DFT results

N on O's site next to a vacancy of Ga in beta-Ga2O3 (C2/m) (charge +3, spin 1/2, on the Ga site with 4 O at a mean 1.84 Å and the O site with 3 Ga at a mean 1.91 Å, about Cs symmetry, nucleus: Ga with 5 O at 1.89 to 2.03 Å, 3.27 Å from the atom with the most spin, mean of 2 alike) was studied in DFT-HSE06, where its ⁶⁹Ga quadrupole coupling constant equals 18.7 MHz, its asymmetry parameter η equals 0.26, its N↑ − N↓ in the atom's Voronoi cell equals 0.002 electrons, its atomic p spin population ρp (PAW sphere) equals 0.001 electrons and its atomic d spin population ρd (PAW sphere) equals 0.001 electrons.
Within r²SCAN on HSE06 geometries, a defect pair of a Mg substitutional on Zn and a Zn antisite on the Ga site in indium gallium zinc oxide InGaZnO4 (#10) (Ga and Zn ordered in rows, charge 0, spin 1/2, about C1 symmetry, nucleus: Ga with 5 O at 1.88 to 2.00 Å, 1.94 Å from the atom with the most spin) is found to have a ⁶⁹Ga quadrupole coupling constant of 18.8 MHz and a N↑ − N↓ in the atom's Voronoi cell of -0.009 electrons.
A N antisite on the Ga site in wurtzite GaN (charge -1, spin 1/2, about Cs symmetry, nucleus: Ga with 4 N at 1.93 to 2.14 Å, 3.08 Å from the atom with the most spin, mean of 2 alike) was studied in r²SCAN on HSE06 geometries, where its ⁶⁹Ga quadrupole coupling constant equals 23.6 MHz and its N↑ − N↓ in the atom's Voronoi cell equals 0.005 electrons.